We ran PBEsol+D3(BJ) on Al3In3P2As3Sb (Pmm2) (remark: doubtful: it includes the strain energy of another functional's geometry) and found that its ΔE_mix vs. Pmm2 In6P2As3Sb and Pmm2 Al6P2As3Sb is 10.58 meV per atom.